| Crystal | Symmetry | Case | Theory | Remark | Result |
|---|---|---|---|---|---|
| TiNb2Mo3 | Cmm2, orthorhombic | +3.6% (100) biaxial strain, out-of-plane dimension fixed | r2SCAN | - | lowest optical phonon at the zone centre (negative if imaginary) 58.20 cm⁻¹ |
| Ca2NBr | R-3m | - | PET-OMAD-S (machine-learned potential) | - | elastic Debye temperature 397.1 K |
| TiNb5 | Cmmm, orthorhombic | external pressure of 10 GPa | r2SCAN | without LO-TO splitting | top optical phonon 239 cm-1 |
| La4Pt2CuAg5 | Fmm2, orthorhombic | - | rev-vdW-DF2 | - | theoretical band gap 0.00 eV |